First-principles data

Crystal	Case	Theory	Remark	Born effective charge Z* of Nd (average) [e]	Born effective charge Z* of Hf (average) [e]	Born effective charge Z* of O (average) [e]
Nd-doped, O-deficient tetragonal HfO₂ (P42/nmc) with Nd on 6.25% of cation sites and compensating vacancies on 1.56% of O sites	Hf₃₀Nd₂O₆₃ SQS supercell, one configuration, matched to the polar phase's (001) plane at 0% biaxial strain, own lowest-energy orientation	r2SCAN+rVV10	the tetragonal cell is distorted, and is tetragonal only on average	4.14	5.20	-2.61